First-principles data

r2SCAN ΔSCF on r2SCAN+rVV10 geometries run on (101) face of alpha-cristobalite SiO2 carrying 4.9 hydroxyls per square nanometre as single silanols, Sn atom (in C8H21N2Sn; bonded to 2 N and C, and to O of the surface) of the adsorbed product of the step O-H* + Sn(tBu)(NMe2)3 → O-Sn(tBu)(NMe2)2* + HNMe2, coverage 0.61 per nm² (remark: not checked against measurements; the product may have lower forms) finished: core-level Sn 3d5/2 binding-energy shift (relative to Sn bonded to 3 N and C in gaseous Sn(tBu)(NMe2)3) = 1.24 eV, initial-state part of the Sn 3d5/2 shift (relative to Sn bonded to 3 N and C in gaseous Sn(tBu)(NMe2)3) = 1.72 eV, final-state (screening) part of the Sn 3d5/2 shift (relative to Sn bonded to 3 N and C in gaseous Sn(tBu)(NMe2)3) = -0.48 eV
RPBE ΔSCF on r2SCAN+rVV10 geometries run on structurally distorted (100)-oriented cubic TaN with a bare surface, Sn atom (in C6H18N3Sn; bonded to 3 N, and to Ta of the surface) of reacted Sn(NMe2)4 (split into C6H18N3Sn (on Ta) and C2H6N (on Ta)), coverage 0.65 per nm² (remark: not checked against measurements; the thin slab distorts; the surface is metastable, as it has a lower form; the slab is probably too thin, so it may be 0.4 eV off; other products may be lower) finished: core-level Sn 3d5/2 binding-energy shift (relative to Sn bonded to 4 N in gaseous Sn(NMe2)4, after adding the adsorbate-free surface's work function) = -1.72 eV
r2SCAN ΔSCF on r2SCAN+rVV10 geometries run on hydroxylated bixbyite In2O3(111), with 3.4 bridging OH per nm², Sn atom (in C6H18N3Sn; bonded to 3 N, and to O of the surface) of the adsorbed product of the step O-H* + Sn(NMe2)4 → O-Sn(NMe2)3* + HNMe2, coverage 0.56 per nm² (remark: not checked against measurements; the product may have lower forms) finished: Sn 3d5/2 CLS relative to Sn with 4 N neighbors in gaseous Sn(N(CH3)2)4 = -0.45 eV, initial-state part of the Sn 3d5/2 shift (relative to Sn bonded to 4 N in gaseous Sn(NMe2)4) = 0.49 eV, final-state (screening) part of the Sn 3d5/2 shift (relative to Sn bonded to 4 N in gaseous Sn(NMe2)4) = -0.94 eV
PBEsol ΔSCF on r2SCAN+rVV10 geometries run on rutile SnO2(110) bearing terminal and bridging OH at 4.7 and 4.7 nm⁻² respectively, surface Sn atom (bonded to 6 O, and to Zn of the adsorbate; 2.1 Å below the adsorbate-free surface's top heavy atom) beside the adsorbed product of the step O-H* + O-ZnEt* → (O)2Zn* + C2H6 (earlier: ZnEt2 binds at O-H and loses Et as C2H6), coverage 0.78 per nm² (remark: its lab check passed, but had no case like this; the product may have lower forms) finished: tin 3d5/2 core-electron binding energy shift (ΔCEBE) from the same level in the substrate = -0.13 eV
r2SCAN ΔSCF on r2SCAN+rVV10 geometries run on hydroxylated wz-ZnO(0001) (5.6 μ-OH nm⁻²), Sn atom (in C2H7OSn; bonded to O and 2 C, and to O of the surface) of the adsorbed product of the step O-SnMe3* + H2O → O-SnMe2(OH)* + CH4 (earlier: SnMe4 binds at O-H and loses Me as CH4), coverage 0.92 per nm² (remark: not checked against measurements; the slab has an unscreened polarization field; the product may have lower forms) finished: core-level Sn 3d5/2 binding-energy shift (relative to Sn bonded to 4 C in gaseous SnMe4) = -1.33 eV, initial-state part of the Sn 3d5/2 shift (relative to Sn bonded to 4 C in gaseous SnMe4) = -0.31 eV, final-state (screening) part of the Sn 3d5/2 shift (relative to Sn bonded to 4 C in gaseous SnMe4) = -1.02 eV